Calculated properties

Crystal, Case, Method, Remark, Result
Ga_Si near the Si3N4/GaN polar-face interfaces, "5.0 Å into the amorphous Si3N4 from interface 2, the N face, (000-1), of GaN against Si3N4, at a site bonded to 4 N", r2SCAN, one site in one model; the same calculation in HSE06 missed its lab check, defect transition level (0/-1) above EV of GaN 1.64 eV
Zn-doped 3C-SiC (F-43m) with 3.12% of the C sites substituted (1.5×10²¹ cm⁻³), "periodic array of neutral dopants, at the undoped r2SCAN lattice, no spin-orbit coupling", LAK on r2SCAN geometries, not checked against measurements; the valence band edge is ill-defined, "calculated second-lowest minority-spin in-gap impurity band, mean energy above the VBM 2.08 eV; calculated minimum of the second-lowest minority-spin dopant-induced band in the gap relative to the valence band maximum 1.97 eV; calculated top of the second-lowest in-gap impurity band (minority spin) vs. VBM 2.30 eV; electron occupancy of the next-to-lowest minority-spin impurity band in the gap 5 %; on-site Zn weight of the second-lowest spin-minority impurity band within the band gap 28 %; contribution from atoms neighbouring the Zn impurity to the second-lowest-lying minority-spin defect band in the gap 31 %"
single Si adatom on bare W-terminated WC(0001), -, r2SCAN+rVV10, -, "nearest-neighbor W distance at the saddle point of the minimum-barrier hop 2.44 Å; adatom height at the transition state of the easiest hop, relative to the clean surface's outermost atom 1.98 Å; Bader charge in the transition state (TS) of the easiest hop -0.35 e; magnitude of the adatom's Hirshfeld spin moment at the transition state of the lowest-barrier hop 0.21 μB"
Cl-covered Ge(001)-2×1, "reaction SiH2(g) + Cl* → SiH2Cl* (insertion in a surface bond) at a surface Ge atom, 2.56 nm² cell", rev-vdW-DF2//r2SCAN+rVV10, not checked against measurements; a structure isn't fully relaxed; other bonds change too, energy of the product relative to the separated reactants -3.09 eV
"bare α-quartz SiO2(0001), closed by siloxane bridges", "one impact of a neutral 25 eV Ar atom, incident along the normal, on a line that passes 1.66 Å from O at the top and 1.59 Å from O 0.2 Å below the top, slab at 0 K", r2SCAN+rVV10 on r2SCAN geometries, "not checked against measurements; a longer run might end differently; one trajectory, not a mean", "long-term energy change, relaxed Ar-bearing slab and sputtered species at rest, relative to the intact slab plus the free Ar projectile 1.95 eV"
near-interface H interstitial in SiO2/Si(001), "2.7 Å into the amorphous SiO2 from interface 1, bonded to 1 O at charge +1, bonded to 1 Si at charge -1, Fermi level at the VBM of Si, against H2 molecules", HISS, one site in one model; its depth differs with its charge; not checked against measurements, ΔHf (q = +1) 0.85 eV
the reaction HCOOH* → HCO* + OH* on Ir(211) precovered with 1.6 acac per nm², "1.82 nm² cell, acac: acetylacetonate", harmonic transition-state theory on r2SCAN+rVV10//rev-vdW-DF2, "the same calculation in rev-vdW-DF2 missed its lab check on clean surfaces' barriers; the layer has a lower arrangement that the search missed; counts from the reactant's rearranged layer; the top may be too high, as its layer is in a higher form than the reactant's; the search may have missed a lower arrangement of the layer", "log₁₀(k_−1/s⁻¹), reverse step, per site with θ = 1 for each reacting adsorbate, T = 300 °C -2.5"
sapphire (alumina), "Zr–Zn defect pair (ZrAl–ZnAl), in its lowest form at each charge", DD-r2SCAN, the supercell may bias an open shell's anisotropy; not checked against measurements, "lowest principal value of the elastic dipole tensor for q = +1, EF = E_VBM (positive = expansive) 25.7 eV; elastic dipole tensor, middle principal component, q = +1, EF at VBM, positive if the defect expands the lattice 27.7 eV; largest elastic dipole eigenvalue at charge +1, Fermi energy at the valence-band maximum (positive if the lattice expands) 30.4 eV"
bare Ru(0001), "O atom (in CO; bonded to C) of the adsorbed product of the step W(CO)6 → W(CO)5* + CO*, coverage 0.99 per nm²", r2SCAN on r2SCAN+rVV10 geometries, the product may have lower forms, net Bader charge of the oxygen atom in the ground state -1.14 e; atoms-in-molecules (AIM) charge on O with the core vacancy present and its charge counted -0.72 e; Bader electrons gained by the adsorbate upon core-hole creation (overestimates the charge transfer) 1.01
Si–N bond cleavage by aqueous OH⁻ in the silicon nitride cluster model Si(NH2)2F-NHSiH3, "6 further explicit waters, etchant at 1 mol/L, associative path", ωB97M-V/C-PCM//B3LYP-D4, "this method missed its lab check; in ωB97M-V/SMD it lies below a neighboring minimum, so is no barrier from that side", free energy of the third transition state (Si-N bond breaking with hydrogen transfer) with respect to the isolated reactants at 25 °C 24.9 kJ mol⁻¹
gaseous FeI2(CO)4, name: tetracarbonyldiiodoiron, G0W0@ωB97X-D3(BJ)//ωB97X-D3(BJ), not checked against measurements, "EB of occupied level 13 (numbered from the HOMO, degenerate levels grouped) 20.5 eV; EB of occupied level 14 (numbered from the HOMO, degenerate levels grouped) 21.2 eV; EB of occupied level 15 (numbered from the HOMO, degenerate levels grouped) 36.3 eV"
aqueous Si-O scission with F⁻ as the etching species (Si(OSiH3)(OH)2-OSiH3 cluster for SiO2), "2 further explicit waters, etchant at 1 mol/L, associative path", r2SCAN-D4/SMD//B3LYP-D4, this method missed its lab check; the change with temperature is unreliable, log10 of the Eyring rate constant per bond (s⁻¹) at 80 °C and 1 M etchant 5.2